Simulation summary

| Crystal | Space group | Case | Functional | Remark | Result |
|---|---|---|---|---|---|
| alpha-quartz SiO2 | P3221 | As on Si's site, charge 0, spin 1/2, about C2 symmetry, nucleus: O with 1 Si at 1.62 Å and 1 As at 1.82 Å, 1.82 Å from the atom with the most spin, mean of 2 alike | PBEsol on HSE06 geometries | this charge is never the stable one | ¹⁷O A_iso -114 MHz; ¹⁷O dipolar hyperfine coupling T (A∥ = a_iso + 2T) -37.5 MHz; quadrupolar coupling constant χ of oxygen-17 -5.59 MHz; net spin within the atom's Voronoi cell 0.226 electrons |
| HfZrO4 (HZO) | Pc, No. 7 | V_O-F_O, polar orthorhombic phase, Hf and Zr in alternate (001) planes, charge 0, spin 1/2, on the O site with 2 Hf and 1 Zr at a mean 2.11 Å and the O site with 2 Hf and 2 Zr at a mean 2.19 Å, about C1 symmetry, nucleus: O with 2 Hf at 2.03 to 2.17 Å and 1 Zr at 2.09 Å, 3.58 Å from the atom with the most spin | hybrid DFT (HSE06) | - | ¹⁷O A_iso -16.9 MHz; ¹⁷O dipolar hyperfine coupling T (A∥ = a_iso + 2T) -3.60 MHz; quadrupolar coupling constant χ of oxygen-17 1.88 MHz; EFG asymmetry (Vxx − Vyy)/Vzz 0.36; net spin within the atom's Voronoi cell 0.053 electrons; site-projected net spin of s character (PAW sphere) 0.002 electrons |
| monoclinic hafnium oxide | P2_1/c, No. 14 | Ru_Hf defect, charge +2, spin 1, about C1 symmetry, nucleus: O with 1 Ru at 2.03 Å and 3 Hf at 2.22 to 2.35 Å, 2.03 Å from the atom with the most spin | PBEsol on HSE06 geometries | - | ¹⁷O A_iso -3.45 MHz; ¹⁷O dipolar hyperfine coupling T (A∥ = a_iso + 2T) 4.75 MHz; quadrupolar coupling constant χ of oxygen-17 -5.24 MHz; net spin within the atom's Voronoi cell 0.100 electrons |
| HfSiO4 (hafnium silicate) | I4_1/amd, No. 141 | Al_Si defect, charge 0, spin 1/2, about Cs symmetry, nucleus: O with 1 Si at 1.63 Å and 2 Hf at 2.11 to 2.30 Å, 2.79 Å from the atom with the most spin, mean of 2 alike | r²SCAN on HSE06 geometries | a lower, rearranged state exists; in a test radical the isotropic part was over 25% off the all-electron value | ¹⁷O A_iso -5.39 MHz; ¹⁷O dipolar hyperfine coupling T (A∥ = a_iso + 2T) -6.48 MHz |
| α-alumina | - | As_Al defect, charge +1, spin 1/2, about C3 symmetry, nucleus: O with 3 Al at 1.87 to 1.99 Å and 1 As at 1.93 Å, 1.93 Å from the atom with the most spin, mean of 3 alike | DD-PBE0 on HSE06 geometries | this charge is never the stable one | ¹⁷O A_iso -109 MHz; ¹⁷O dipolar hyperfine coupling T (A∥ = a_iso + 2T) -25.1 MHz; quadrupolar coupling constant χ of oxygen-17 -4.38 MHz; net spin within the atom's Voronoi cell 0.141 electrons |
| beta-gallium oxide | C2/m, No. 12 | O_i defect, charge +1, spin 1/2, about C1 symmetry, nucleus: O with 1 O at 1.31 Å and 1 Ga at 2.00 Å, part of the defect and with the most spin | PBEsol on HSE06 geometries | - | ¹⁷O A_iso -24.0 MHz; ¹⁷O dipolar hyperfine coupling T (A∥ = a_iso + 2T) -78.1 MHz; quadrupolar coupling constant χ of oxygen-17 13.1 MHz; net spin within the atom's Voronoi cell 0.445 electrons |
| InGaZnO4 (IGZO) | P2/m, No. 10 | Rh_Ga defect, Ga and Zn ordered in rows, charge +1, spin 1/2, about Cs symmetry, nucleus: O with 1 Rh at 1.86 Å and 2 Zn at 2.06 Å, 1.86 Å from the atom with the most spin | PBEsol on HSE06 geometries | - | ¹⁷O A_iso -6.69 MHz; ¹⁷O dipolar hyperfine coupling T (A∥ = a_iso + 2T) -21.9 MHz; quadrupolar coupling constant χ of oxygen-17 -8.09 MHz; net spin within the atom's Voronoi cell 0.127 electrons |
| baddeleyite (zirconia) | - | N_i defect, charge -2, spin 1/2, about C1 symmetry, nucleus: O with 3 Zr at 2.05 to 2.19 Å and 1 N at 2.20 Å, 2.2 Å from the atom with the most spin | hybrid DFT (HSE06) | this charge is never the stable one | ¹⁷O A_iso -44.7 MHz; ¹⁷O dipolar hyperfine coupling T (A∥ = a_iso + 2T) -29.3 MHz; quadrupolar coupling constant χ of oxygen-17 0.91 MHz; EFG asymmetry (Vxx − Vyy)/Vzz 0.21; net spin within the atom's Voronoi cell 0.169 electrons; site-projected net spin of s character (PAW sphere) 0.006 electrons |
| zincite (zinc oxide) | - | Pt_Zn defect, charge +2, spin 1, about C3v symmetry, nucleus: O with 1 Pt at 2.01 Å and 3 Zn at 2.02 to 2.07 Å, 2.01 Å from the atom with the most spin, mean of 3 alike | r²SCAN on HSE06 geometries | the ground state is unsure; in a test radical the isotropic part was over 25% off the all-electron value | ¹⁷O A_iso -35.8 MHz; ¹⁷O dipolar hyperfine coupling T (A∥ = a_iso + 2T) 11.2 MHz |
| bixbyite indium oxide | Ia-3, No. 206 | V_In-Zn_In, charge -1, spin 1/2, on the In site with 6 O at a mean 2.18 Å and the In site with 6 O at a mean 2.19 Å, about C1 symmetry, nucleus: O with 1 O at 1.31 Å and 1 In at 2.47 Å, with the most spin | hybrid DFT (HSE06) | - | ¹⁷O A_iso -50.6 MHz; ¹⁷O dipolar hyperfine coupling T (A∥ = a_iso + 2T) -94.9 MHz; quadrupolar coupling constant χ of oxygen-17 15.5 MHz; EFG asymmetry (Vxx − Vyy)/Vzz 0.84; net spin within the atom's Voronoi cell 0.549 electrons; site-projected net spin of s character (PAW sphere) 0.010 electrons |
| rock-salt magnesium oxide | - | N_O defect, charge +1, spin 1, about D3d symmetry, nucleus: O with 6 Mg at 2.09 to 2.11 Å, 5.94 Å from the atom with the most spin, mean of 6 alike | PBEsol on HSE06 geometries | - | ¹⁷O A_iso -0.18 MHz; ¹⁷O dipolar hyperfine coupling T (A∥ = a_iso + 2T) -0.58 MHz; quadrupolar coupling constant χ of oxygen-17 -0.23 MHz; net spin within the atom's Voronoi cell 0.007 electrons |